Computed values

According to AMSET without the carriers' screening of phonons (r2SCAN's bands fitted to HSE06's, with spin-orbit coupling), Sr$_3$P$_4$ (Fdd2) has a share of polar phonons in the pure crystal's scattering of holes at 600 K of 94 %, a ratio of the best axis's peak power factor with holes at 600 K by AMSET to the worst axis's at that doping of 2.0, a peak power factor with holes at 600 K by AMSET along the best axis of 11.7 μW/(cm K²), a conductivity with 10¹⁹ holes per cm³ at 600 K by AMSET of 4 S/cm and a mobility with 10¹⁹ holes per cm³ at 600 K by AMSET of 3 cm²/(V s).
According to DFT-HSE06, Mg6TiO8 (Fm-3m) has a calculated least direct gap of 5.51 eV.
At the optB86b-vdW level, GeH$_3$Cl (Cmc2$_1$) shows a volume of 16.0 Å³ per atom.
At the DFT-r2SCAN level, AuThSi (P$\bar{6}$m2) shows a formation energy of -0.84 eV per atom.